## RuBr(g) + e⁻ → Ru(g) + Br⁻(g)
B2GP-PLYP-D3(BJ)//ωB97X-D3(BJ) results
remark: not checked against measurements; includes a large, rough spin-orbit shift; an atom's spin-orbit lowering may be too small
0 K thermochemical threshold energy: 0.00 eV

## gas-phase dissociative ionization e⁻ + GaHMe → GaH⁺ + CH3 + 2 e⁻
PBE0-D3(BJ)//ωB97X-D3(BJ) results
remark: not checked against measurements
0 K thermochemical threshold energy: 9.88 eV

## gas-phase dissociative ionization e⁻ + NEt2 → CH3CH2NCH2⁺ + CH3 + 2 e⁻, parent molecule: diethylaminyl radical
ωB97M-V//ωB97X-D3(BJ) results
remark: not checked against measurements
0 K thermochemical threshold energy: 9.87 eV

## dissociative ionization of gas-phase MoCl2Br3 by electron impact to give MoClBr3⁺ + Cl + 2e⁻
B2GP-PLYP-D3(BJ)//ωB97X-D3(BJ) results
remark: not checked against measurements
0 K thermochemical threshold energy: 10.25 eV

## gas-phase dissociative electron attachment e⁻ + GeMe3(OH) → GeMe3 + OH⁻
r²SCAN-D4//ωB97X-D3(BJ) results
remark: not checked against measurements
0 K thermochemical threshold energy: 2.78 eV

## dissociative (e,2e) reaction of gas-phase GaFCl leading to neutral GaF and the Cl⁺ ion
B2GP-PLYP-D3(BJ)//ωB97X-D3(BJ) results
remark: not checked against measurements
0 K thermochemical threshold energy: 14.74 eV

## dissociative (e,2e) reaction of gas-phase TaHF4 leading to neutral TaHF3 and the F⁺ ion
ωB97M-V//ωB97X-D3(BJ) results
remark: not checked against measurements
0 K thermochemical threshold energy: 23.44 eV

## gas-phase electron-impact reaction e + CF3CH2OH → CF3CH2⁺ + OH + 2e with rearrangement of the cation, parent molecule: 2,2,2-trifluoroethanol
B2GP-PLYP-D3(BJ)//ωB97X-D3(BJ) results
remark: this method's mean absolute error is over its lab check's limit
0 K thermochemical threshold energy: 12.91 eV

## gas-phase dissociative electron attachment e⁻ + Ru(C4H6) → Ru⁻ + 1,3-C4H6, ligand: butadiene
r²SCAN-D4//ωB97X-D3(BJ) results
remark: not checked against measurements; an atom's spin-orbit lowering may be too small
0 K thermochemical threshold energy: 1.60 eV

## dissociative (e,2e) reaction of gas-phase MoOClBr leading to neutral MoClBr and the O⁺ ion
CCSD(T)//ωB97X-D3(BJ) results
remark: not checked against measurements; some of this molecule's thresholds have a large triples correction
0 K thermochemical threshold energy: 20.29 eV

## electron-attachment-induced cleavage of vapor-phase CFClBr2 into neutral CFBr2 and the atomic chlorine anion
CCSD(T)//ωB97X-D3(BJ) results
remark: not checked against measurements
0 K thermochemical threshold energy: -0.36 eV

## H⁻ + CF2C channel in DEA to gaseous CF2=CH, parent molecule: 2,2-difluorovinyl radical
B2GP-PLYP-D3(BJ)//ωB97X-D3(BJ) results
remark: not checked against measurements
0 K thermochemical threshold energy: 3.89 eV

## gas-phase dissociative ionization e⁻ + AlMe3(PH3) → AlMe2(PH3) + CH3⁺ + 2 e⁻
r²SCAN-D4//ωB97X-D3(BJ) results
remark: not checked against measurements
0 K thermochemical threshold energy: 13.33 eV

## electron-attachment-induced cleavage of vapor-phase PFCl into neutral PF and the atomic chlorine anion
r²SCAN-D4//ωB97X-D3(BJ) results
remark: not checked against measurements
0 K thermochemical threshold energy: 0.01 eV

## the gas-phase ion-pair formation e⁻ + SiMe2(OtBu) → SiMe(OtBu)⁺ + CH3⁻ + e⁻
r²SCAN-D4//ωB97X-D3(BJ) results
remark: not checked against measurements
0 K thermochemical threshold energy: 9.74 eV

## electron-attachment-induced cleavage of vapor-phase ZrCl4(OH2) into neutral ZrCl3(OH2) and the atomic chlorine anion
ωB97M-V//ωB97X-D3(BJ) results
remark: not checked against measurements
0 K thermochemical threshold energy: 1.13 eV